We ran PET-OMAD-S (machine-learned potential) on CaIr3RhY [R3m, #160] and found that its volume is 17.4 Å³/atom.